Computed values

V_O near the a-La2O3/a-SiO2 interface, 1.2 Å into the amorphous SiO2 from interface 1, total charge 0, reaction: Si-Si + H2O → Si-OH + H-Si by r2SCAN+rVV10 + transition-state theory with a kT/h prefactor (remark: one path at one site in one model; a route with other bond changes is lower; not checked against measurements) → common logarithm of the zero-point-corrected back-reaction rate in s⁻¹ at 125 °C -25.5, common logarithm of the zero-point-corrected back-reaction rate in s⁻¹ at 400 °C -9.6
amorphous InGaZnO4, Zn atom (bonded to 4 O; 2.30 Å from the defect) at an O vacancy with one H 4.1 Å away (charge -1; as H on metal; the missing O was bonded to 2 Ga and 1 Zn; the metals nearest to the vacant site are In at 2.0 Å, In at 2.1 Å, In at 2.4 Å, Ga at 2.8 Å and Ga at 3.5 Å) by LAK on r2SCAN geometries (remark: such values missed their lab check; a learned potential made the glass; it may ionize in a larger cell; metals trap two of the electrons, and in HSE06 such forms are almost never as stable as charge +1) → nuclear quadrupole coupling constant C_Q of ⁶⁷Zn 17.5 MHz
amorphous ternary oxide containing indium and gallium in a mole ratio of 2 to 1, O atom (neighbours Ga at 1.97 Å (which has 6 O), In at 2.06 Å (5 O), In at 2.22 Å (6 O), Ga at 2.30 Å (5 O); 2.05 Å from the defect) at an O vacancy (charge +2; the missing O was bonded to 2 In and 1 Ga; nearest metals In at 2.2 Å, In at 2.2 Å, Ga at 2.9 Å, In at 3.1 Å and Ga at 3.2 Å), smeared by 1 eV, energy axis anchored to the peak position measured for ZnO by r2SCAN with half a core hole (remark: such values missed their lab check; a learned potential made the glass) → O K-edge absorption threshold (taken at a cross-section of 0.25 Mb) 531.14 eV, spectral centroid Ec of the oxygen K-edge absorption in the range 528 to 548 eV 538.77 eV, location of the 1st of 3 maxima in the O K-edge absorption cross-section 534.6 eV, energy position of oxygen K-edge XANES peak 2 of 3 538.2 eV, position of the 3rd of 3 oxygen K-edge X-ray absorption peaks 541.8 eV
Ir(acac)3 adsorbed on Ir(211) precovered with 5.5 CO per nm², 1.82 nm² cell, acac: acetylacetonate by rev-vdW-DF2 (remark: this method missed its lab check on clean surfaces) → adsorption energy E_ads (negative = bound) -2.07 eV, change in adsorption energy relative to the clean surface (positive = weaker binding) 1.15 eV